{"compound": "MgZn7Se8", "space_group": "F-43m", "system": "Si on Se's site, an ordered alloy, on the 16e site with 4 Zn neighbours at a mean 2.47 Å", "method": "DFT-HSE06", "nearest-neighbour Si–Se distance, charge state +4 [Å]": 2.41, "silicon displacement from the lattice site in the +4 charge state [Å]": 2.08, "nearest-neighbour Si–Zn distance, charge state +2 [Å]": 2.32, "silicon displacement from the lattice site in the +2 charge state [Å]": 1.52, "nearest-neighbour Si–Zn distance, charge state 0 [Å]": 2.35, "silicon displacement from the lattice site in the 0 charge state [Å]": 0.11}